Calculated properties

Li3Zn2SbO6 (C2/m), temperature: 300 / Boltzmann equation in PET-MAD, on a structure that the potential relaxed and DFT didn't / mean width of the phonons, as a share of their frequency, at 300 K by the Boltzmann equation in a learned potential 8.45 %
LiCr(CO3)2 (R-3), temperature: 300, grain: 20 / Boltzmann equation in PET-OMat, on a structure that the potential relaxed and DFT didn't / mean width of the phonons, as a share of their frequency, at 300 K by the Boltzmann equation in a learned potential 5.09 % / share of the lattice thermal conductivity that is tunnelling between modes at 300 K by the Boltzmann equation in a learned potential 5.33 % / share of the heat-carrying phonons' scattering that is by four-phonon collisions at 300 K by the Boltzmann equation in a learned potential 15.6 % / free path beyond which half of the heat is carried at 300 K by the Boltzmann equation in a learned potential 17.2 nm
beta-iron(II) molybdate, temperature: 300 / Boltzmann equation in PET-OMat, on a structure that the potential relaxed and DFT didn't / mean width of the phonons, as a share of their frequency, at 300 K by the Boltzmann equation in a learned potential 5.83 % / share of the lattice thermal conductivity that is tunnelling between modes at 300 K by the Boltzmann equation in a learned potential 31.11 % / share of the heat-carrying phonons' scattering that is by four-phonon collisions at 300 K by the Boltzmann equation in a learned potential 18.3 % / free path beyond which half of the heat is carried at 300 K by the Boltzmann equation in a learned potential 10.4 nm
NaSbTe₂ (R3̄m, rhombohedral), temperature: 300 / Boltzmann equation in PET-MAD, on a structure that the potential relaxed and DFT didn't / mean width of the phonons, as a share of their frequency, at 300 K by the Boltzmann equation in a learned potential 9.80 %
double perovskite strontium nickel tungstate (I4/m, tetragonal), temperature: 300 / Boltzmann equation in PET-OMat, on a structure that the potential relaxed and DFT didn't / mean width of the phonons, as a share of their frequency, at 300 K by the Boltzmann equation in a learned potential 5.10 % / share of the lattice thermal conductivity that is tunnelling between modes at 300 K by the Boltzmann equation in a learned potential 20.00 % / share of the heat-carrying phonons' scattering that is by four-phonon collisions at 300 K by the Boltzmann equation in a learned potential 17.0 % / free path beyond which half of the heat is carried at 300 K by the Boltzmann equation in a learned potential 2.7 nm
cobalt pyrovanadate (P2₁/c, monoclinic), temperature: 300 / Boltzmann equation in PET-OMat, on a structure that the potential relaxed and DFT didn't / mean width of the phonons, as a share of their frequency, at 300 K by the Boltzmann equation in a learned potential 2.30 % / share of the lattice thermal conductivity that is tunnelling between modes at 300 K by the Boltzmann equation in a learned potential 12.78 % / share of the heat-carrying phonons' scattering that is by four-phonon collisions at 300 K by the Boltzmann equation in a learned potential 5.4 % / free path beyond which half of the heat is carried at 300 K by the Boltzmann equation in a learned potential 34.6 nm
Sc3AsTe3 (P21/m), temperature: 300, grain: 20 / Boltzmann equation in PET-MAD, on a structure that the potential relaxed and DFT didn't / mean width of the phonons, as a share of their frequency, at 300 K by the Boltzmann equation in a learned potential 1.25 % / share of the lattice thermal conductivity that is tunnelling between modes at 300 K by the Boltzmann equation in a learned potential 3.35 % / share of the heat-carrying phonons' scattering that is by four-phonon collisions at 300 K by the Boltzmann equation in a learned potential 4.8 % / free path beyond which half of the heat is carried at 300 K by the Boltzmann equation in a learned potential 38.4 nm
Y₂GaTe (Cmcm, orthorhombic), temperature: 300 / Boltzmann equation in PET-OMat, on a structure that the potential relaxed and DFT didn't / mean width of the phonons, as a share of their frequency, at 300 K by the Boltzmann equation in a learned potential 0.79 % / share of the lattice thermal conductivity that is tunnelling between modes at 300 K by the Boltzmann equation in a learned potential 2.32 % / share of the heat-carrying phonons' scattering that is by four-phonon collisions at 300 K by the Boltzmann equation in a learned potential 13.4 % / free path beyond which half of the heat is carried at 300 K by the Boltzmann equation in a learned potential 21.1 nm
BaCr₂O₄ (Pmmn, orthorhombic), temperature: 300 / Boltzmann equation in PET-OMat, on a structure that the potential relaxed and DFT didn't / mean width of the phonons, as a share of their frequency, at 300 K by the Boltzmann equation in a learned potential 0.86 % / share of the lattice thermal conductivity that is tunnelling between modes at 300 K by the Boltzmann equation in a learned potential 2.96 % / share of the heat-carrying phonons' scattering that is by four-phonon collisions at 300 K by the Boltzmann equation in a learned potential 4.4 % / free path beyond which half of the heat is carried at 300 K by the Boltzmann equation in a learned potential 20.6 nm
Ba₂V₃O₉ (P2₁, monoclinic), temperature: 300 / Boltzmann equation in PET-OMat, on a structure that the potential relaxed and DFT didn't / mean width of the phonons, as a share of their frequency, at 300 K by the Boltzmann equation in a learned potential 4.85 % / share of the lattice thermal conductivity that is tunnelling between modes at 300 K by the Boltzmann equation in a learned potential 41.80 % / share of the heat-carrying phonons' scattering that is by four-phonon collisions at 300 K by the Boltzmann equation in a learned potential 13.5 % / free path beyond which half of the heat is carried at 300 K by the Boltzmann equation in a learned potential 4.4 nm
Cu3VO6 (Cmc21), temperature: 300 / Boltzmann equation in PET-OMat, on a structure that the potential relaxed and DFT didn't / mean width of the phonons, as a share of their frequency, at 300 K by the Boltzmann equation in a learned potential 8.48 %
Ca₂VO₃ (P3̄m1, trigonal), temperature: 300 / Boltzmann equation in PET-OMat, on a structure that the potential relaxed and DFT didn't / mean width of the phonons, as a share of their frequency, at 300 K by the Boltzmann equation in a learned potential 0.96 % / share of the lattice thermal conductivity that is tunnelling between modes at 300 K by the Boltzmann equation in a learned potential 1.13 % / share of the heat-carrying phonons' scattering that is by four-phonon collisions at 300 K by the Boltzmann equation in a learned potential 8.6 % / free path beyond which half of the heat is carried at 300 K by the Boltzmann equation in a learned potential 25.7 nm
K4CoMo3O12 (P-1), temperature: 300 / Boltzmann equation in PET-OMat, on a structure that the potential relaxed and DFT didn't / mean width of the phonons, as a share of their frequency, at 300 K by the Boltzmann equation in a learned potential 22.30 %
Pt₂Se₃ (R3̄m, rhombohedral), temperature: 300, grain: 50 / Boltzmann equation in PET-MAD, on a structure that the potential relaxed and DFT didn't / mean width of the phonons, as a share of their frequency, at 300 K by the Boltzmann equation in a learned potential 0.52 % / share of the lattice thermal conductivity that is tunnelling between modes at 300 K by the Boltzmann equation in a learned potential 0.95 % / share of the heat-carrying phonons' scattering that is by four-phonon collisions at 300 K by the Boltzmann equation in a learned potential 5.1 % / free path beyond which half of the heat is carried at 300 K by the Boltzmann equation in a learned potential 77.6 nm
Y3MoO6 (R-3), temperature: 300 / Boltzmann equation in PET-OMat, on a structure that the potential relaxed and DFT didn't / mean width of the phonons, as a share of their frequency, at 300 K by the Boltzmann equation in a learned potential 1.30 % / share of the lattice thermal conductivity that is tunnelling between modes at 300 K by the Boltzmann equation in a learned potential 4.00 % / share of the heat-carrying phonons' scattering that is by four-phonon collisions at 300 K by the Boltzmann equation in a learned potential 3.0 % / free path beyond which half of the heat is carried at 300 K by the Boltzmann equation in a learned potential 89.6 nm
CuCrTeO6 (P21), temperature: 300 / Boltzmann equation in PET-OMat, on a structure that the potential relaxed and DFT didn't / mean width of the phonons, as a share of their frequency, at 300 K by the Boltzmann equation in a learned potential 2.17 % / share of the lattice thermal conductivity that is tunnelling between modes at 300 K by the Boltzmann equation in a learned potential 6.49 % / share of the heat-carrying phonons' scattering that is by four-phonon collisions at 300 K by the Boltzmann equation in a learned potential 6.0 % / free path beyond which half of the heat is carried at 300 K by the Boltzmann equation in a learned potential 23.1 nm